First-principles data

* TlPbCuGeO4 in P21/c, temperature: 300: Boltzmann equation in the hybrid HSE06 (remark: relaxed again to a volume 9% larger than its try's) average κL at 300 K (HSE06, BTE) 0.42 W/(m·K), HSE06-BTE phonon thermal conductivity at 300 K, minimised over all directions 0.26 W/(m·K), κph anisotropy ratio (max/min, 300 K, HSE06-BTE) 2.29, mean fractional phonon linewidth ⟨Γ/ω⟩ at T = 300 K from HSE06 6.2 %, off-diagonal share of the phonon thermal conductivity at 300 K calculated with HSE06 48 %
* (20-23) C14 Laves phase Ru₂Zr surface: r²SCAN surface energy per unit area 2.6 J m⁻²
* SrAl2Ge2 in P-3m1, (01-11) surface: r2SCAN+rVV10 surface energy per unit area 0.7 J m⁻²
* BaGeMg₃N₄ in Cm, no. 8: HSE06 computed min. direct gap 2.72 eV
* As₂Ga₂Ge in R3m, no. 160: r²SCAN incompressibility 71 GPa
* ScZrTc4 in P63mc: r²SCAN V/N 17 Å³ per atom
* AlW6O15F6 in R-3: r2SCAN, from the optical spectrum ωp,intra 3.09 eV
* Al₃Cu₉Ge in P-43m, no. 215: r2SCAN, for the best-conducting or the mean polarisation lowest plasmon energy for the electric field along the most conductive direction or averaged over directions 16.16 eV